DFT results

According to r2SCAN+rVV10, Ge3AsP2 (C2/m) has a calculated direct band gap deformation potential ∂E_g,dir/∂ln V of 5.31 eV and a bulk modulus of elasticity of 20.3 GPa.